At the r²SCAN level, Pd<sub>3</sub>Ag<sub>4</sub>Au<sub>2</sub> in C2/m, #12 shows an average Bader volume of Pd of 16.2 Å^3, an average Bader volume of Ag of 15.7 Å^3 and an average Bader volume of Au of 18.4 Å^3.

At the r²SCAN level, Y2FePt3Ge4 in P-4m2 shows an average Bader volume of Y of 15.5 Å^3, an average Bader volume of Fe of 13.5 Å^3, an average Bader volume of Pt of 23.7 Å^3 and an average Bader volume of Ge of 16.4 Å^3.

According to r2SCAN+rVV10, K<sub>2</sub>TlHgBr<sub>5</sub> in Cmc2<sub>1</sub>, #36 has an average Bader volume of K of 22.5 Å^3, an average Bader volume of Tl of 34.6 Å^3, an average Bader volume of Hg of 21.9 Å^3 and an average Bader volume of Br of 39.9 Å^3.

At the r²SCAN level, Ti<sub>4</sub>GaPN<sub>2</sub> in P-6m2, #187 shows an average Bader volume of Ti of 9.2 Å^3, an average Bader volume of Ga of 21.7 Å^3, an average Bader volume of P of 18.4 Å^3 and an average Bader volume of N of 11.7 Å^3.

At the r²SCAN level, Sc<sub>3</sub>RuPt<sub>2</sub> in P4/mmm, #123 shows an average Bader volume of Sc of 10.0 Å^3, an average Bader volume of Ru of 23.2 Å^3 and an average Bader volume of Pt of 24.8 Å^3.

At the r²SCAN level, Ag3In3SnS8 in R-3m shows an average Bader volume of Ag of 18.7 Å^3, an average Bader volume of In of 15.2 Å^3, an average Bader volume of Sn of 14.3 Å^3 and an average Bader volume of S of 24.9 Å^3.

According to r2SCAN+rVV10, Rb<sub>4</sub>YNp<sub>3</sub>Se<sub>8</sub> in R-3m, #166 has an average Bader volume of Rb of 28.5 Å^3, an average Bader volume of Y of 15.7 Å^3, an average Bader volume of Np of 22.5 Å^3 and an average Bader volume of Se of 38.6 Å^3.

At the r2SCAN+U+rVV10 level, alpha-cobalt(II) iodide shows an average Bader volume of Co of 12.9 Å^3 and an average Bader volume of I of 40.5 Å^3.

According to r2SCAN+rVV10, P<sub>4</sub>O<sub>7</sub>Se in P-1, #2 has an average Bader volume of P of 9.6 Å^3, an average Bader volume of O of 15.9 Å^3 and an average Bader volume of Se of 36.8 Å^3.

According to r²SCAN, Mo3NiB3 in Cmcm has an average Bader volume of Mo of 12.4 Å^3, an average Bader volume of Ni of 10.1 Å^3 and an average Bader volume of B of 8.1 Å^3.

At the r²SCAN level, MgV<sub>2</sub>Rh<sub>3</sub> in P4/mmm, #123 shows an average Bader volume of Mg of 5.3 Å^3, an average Bader volume of V of 9.6 Å^3 and an average Bader volume of Rh of 20.0 Å^3.

According to r²SCAN, Sc<sub>3</sub>PdGa<sub>3</sub> in C2/m, #12 has an average Bader volume of Sc of 12.4 Å^3, an average Bader volume of Pd of 23.7 Å^3 and an average Bader volume of Ga of 24.1 Å^3.

According to r²SCAN, Na<sub>2</sub>LiBiMg<sub>2</sub>O<sub>6</sub> in C2/m, #12 has an average Bader volume of Na of 7.4 Å^3, an average Bader volume of Li of 3.6 Å^3, an average Bader volume of Bi of 12.4 Å^3, an average Bader volume of Mg of 4.7 Å^3 and an average Bader volume of O of 15.4 Å^3.

According to r²SCAN, Li<sub>2</sub>BaNb<sub>2</sub>O<sub>7</sub> in C2/m, #12 has an average Bader volume of Li of 3.1 Å^3, an average Bader volume of Ba of 20.5 Å^3, an average Bader volume of Nb of 9.0 Å^3 and an average Bader volume of O of 14.2 Å^3.

According to r²SCAN, LiBiPd<sub>2</sub>O<sub>4</sub> in P4/nmm, #129 has an average Bader volume of Li of 2.9 Å^3, an average Bader volume of Bi of 19.5 Å^3, an average Bader volume of Pd of 16.3 Å^3 and an average Bader volume of O of 12.3 Å^3.

At the r²SCAN level, CmIr3P in I4mm shows an average Bader volume of Cm of 17.6 Å^3, an average Bader volume of Ir of 18.2 Å^3 and an average Bader volume of P of 12.1 Å^3.

According to r²SCAN, YMn₄P₂ in P4₂/mnm, tetragonal has an average Bader volume of Y of 14.4 Å^3, an average Bader volume of Mn of 12.3 Å^3 and an average Bader volume of P of 19.2 Å^3.

At the r²SCAN level, Ca<sub>2</sub>Ag<sub>4</sub>Al<sub>3</sub> in Cmce, #64 shows an average Bader volume of Ca of 14.3 Å^3, an average Bader volume of Ag of 26.7 Å^3 and an average Bader volume of Al of 15.3 Å^3.

According to r²SCAN, NiAl<sub>2</sub>S<sub>4</sub> in P4<sub>1</sub>22, #91 has an average Bader volume of Ni of 10.2 Å^3, an average Bader volume of Al of 5.0 Å^3 and an average Bader volume of S of 25.5 Å^3.

According to r²SCAN, Ba<sub>3</sub>InGa<sub>3</sub> in C2/m, #12 has an average Bader volume of Ba of 32.0 Å^3, an average Bader volume of In of 31.5 Å^3 and an average Bader volume of Ga of 33.6 Å^3.

At the r²SCAN level, CaBiO(CO3)F in Pcca shows an average Bader volume of Ca of 11.3 Å^3, an average Bader volume of Bi of 18.3 Å^3, an average Bader volume of C of 2.7 Å^3, an average Bader volume of O of 13.0 Å^3 and an average Bader volume of F of 13.3 Å^3.

At the r²SCAN level, CaLaAgAl in F-43m shows an average Bader volume of Ca of 15.1 Å^3, an average Bader volume of La of 25.8 Å^3, an average Bader volume of Ag of 31.7 Å^3 and an average Bader volume of Al of 35.0 Å^3.

According to r²SCAN, Yb<sub>2</sub>Co<sub>3</sub>Ga<sub>9</sub> in Cmcm, #63 has an average Bader volume of Yb of 15.0 Å^3, an average Bader volume of Co of 14.2 Å^3 and an average Bader volume of Ga of 15.8 Å^3.

At the r²SCAN level, Cs<sub>5</sub>Au<sub>4</sub>At in I4/m, #87 shows an average Bader volume of Cs of 42.1 Å^3, an average Bader volume of Au of 54.7 Å^3 and an average Bader volume of At of 67.3 Å^3.

According to r²SCAN, Al<sub>2</sub>Te<sub>2</sub>O<sub>7</sub> in C2/c, #15 has an average Bader volume of Al of 3.5 Å^3, an average Bader volume of Te of 18.1 Å^3 and an average Bader volume of O of 16.2 Å^3.

At the r²SCAN level, YPt<sub>2</sub>Zn<sub>2</sub> in I4/mmm, #139 shows an average Bader volume of Y of 14.7 Å^3, an average Bader volume of Pt of 24.7 Å^3 and an average Bader volume of Zn of 13.1 Å^3.

At the r2SCAN+rVV10 level, Na2AuSb in Cmcm shows an average Bader volume of Na of 10.4 Å^3, an average Bader volume of Au of 33.7 Å^3 and an average Bader volume of Sb of 45.9 Å^3.

At the r²SCAN level, YFe2As2 in I4/mmm shows an average Bader volume of Y of 15.9 Å^3, an average Bader volume of Fe of 12.6 Å^3 and an average Bader volume of As of 23.4 Å^3.

At the r²SCAN level, AlNbO4 in C2/m shows an average Bader volume of Al of 3.2 Å^3, an average Bader volume of Nb of 9.5 Å^3 and an average Bader volume of O of 14.3 Å^3.

According to r²SCAN, CeNbO<sub>4</sub>Cl in C2/m, #12 has an average Bader volume of Ce of 15.7 Å^3, an average Bader volume of Nb of 11.5 Å^3, an average Bader volume of O of 16.3 Å^3 and an average Bader volume of Cl of 31.5 Å^3.

According to r²SCAN, LaAl<sub>3</sub>(BO<sub>3</sub>)<sub>4</sub> in R32, #155 has an average Bader volume of La of 17.0 Å^3, an average Bader volume of Al of 3.2 Å^3, an average Bader volume of B of 1.4 Å^3 and an average Bader volume of O of 12.8 Å^3.

At the r²SCAN level, Ru<sub>2</sub>MnGa in P4/mmm, #123 shows an average Bader volume of Ru of 16.3 Å^3, an average Bader volume of Mn of 9.9 Å^3 and an average Bader volume of Ga of 11.0 Å^3.